Calculated properties

- the gas-phase reaction MoCl4(thf)2 → MoCl3(thf)2 + Cl, thf: tetrahydrofuran: a collision-limit estimate on ωB97M-V//PBE0-D3(BJ) (remark: not checked against measurements) log10 of an upper bound on the high-pressure rate constant in s⁻¹ (200 °C) -12.6, log10 of an upper bound on the high-pressure rate constant in s⁻¹ (300 °C) -7.4, log10 of an upper bound on the high-pressure rate constant in s⁻¹ (400 °C) -3.7